{"compound": "D03 Mg3Y", "method": "r²SCAN", "volume [Å³ per atom]": 24.3}